compound & symmetry & case & method & remark & result \\
\hline
antipolar orthorhombic (Pbca) Hf0.5Zr0.5O2 doped with 6.25 cat.% Al, charge-compensated by oxygen vacancies on 1.56% of the O sites & - & clamped to the polar phase's (001) plane at -2% biaxial strain, in its own lowest orientation, one quasi-random Hf15Zr15Al2O63 cell & LDA & not checked against measurements & shortest edge of the pseudocubic cell 4.878 Å; middle edge of the pseudocubic cell 5.075 Å; longest edge of the pseudocubic cell 5.176 Å \\
aluminum (Al) & No. 225 & free-standing (111) nanofilm (thickness 0.69 nm), 3 atomic layers, with 7.3 H atoms/nm² adsorbed in an ordered layer on the top face & RPBE on rescaled r2SCAN geometries & this method missed its lab check on elements' work functions & work function (mean of the top and bottom faces) 3.75 eV \\